Computed values

Compound, System, Method, Remark, Result
pristine W(110), "reaction WF6 → WF5* + F*, 1.13 nm² cell", RPBE//r²SCAN+rVV10, "r2SCAN+rVV10 missed its lab check on barriers; a lower, reacted state exists", activation barrier (from the adsorbed state) 0.14 eV
amorphous HfO2 surface with an OH density of 6.7 nm⁻², "reaction O-H* + LaCp3 → O-La(C5H5)2* + CpH (LaCp3 = tris(cyclopentadienyl)lanthanum), 1.19 nm² cell", rev-vdW-DF2//r²SCAN+rVV10, r2SCAN+rVV10 missed its lab check on barriers; one patch of a glass that a learned potential made, activation barrier (from the adsorbed state) 0.44 eV; transition-state energy (relative to the separated reactants) -0.87 eV